With LDA, we obtain for an α-In2Se3-type monolayer of Al2S2Se (S-Al-Se-Al-S from the bottom) (in a form that is polar, but stacked as AbBaC, on its own relaxed lattice) (remark: not checked against measurements) a ΔE_tot w.r.t. the polar polymorph of -9.35 meV per 5-atom cell.